Calculated properties

Crystal; Symmetry; Functional; Result
orthorhombic holmium orthoferrite; -; r²SCAN+U; "phonon mean free path at 50% cumulative lattice thermal conductivity at room temperature (BTE, r2SCAN+U) 56.7 nm; four-phonon contribution to the total scattering rate of heat-carrying phonons at room temperature (BTE, r2SCAN+U) 9.7 %"
BaCoTeO6; P312; r²SCAN+U; "phonon mean free path at 50% cumulative lattice thermal conductivity at room temperature (BTE, r2SCAN+U) 26.5 nm; four-phonon contribution to the total scattering rate of heat-carrying phonons at room temperature (BTE, r2SCAN+U) 4.9 %"
Mg2Co3O8; P-1; r²SCAN+U; "phonon mean free path at 50% cumulative lattice thermal conductivity at room temperature (BTE, r2SCAN+U) 56.5 nm; four-phonon contribution to the total scattering rate of heat-carrying phonons at room temperature (BTE, r2SCAN+U) 4.0 %"
CoPt3O6; Cmmm; r²SCAN+U; "phonon mean free path at 50% cumulative lattice thermal conductivity at room temperature (BTE, r2SCAN+U) 107.8 nm; four-phonon contribution to the total scattering rate of heat-carrying phonons at room temperature (BTE, r2SCAN+U) 9.5 %; r2SCAN+U isotope effect P = κ_pure/κ_nat − 1 on the lattice thermal conductivity at room temperature 0.82 %"